- intermetallic ScHf2Zr8 (P-1): DFT-r2SCAN computed Eg^SOC 0.00 eV
- PtB (P-1): DFT-r2SCAN computed Eg^SOC 0.00 eV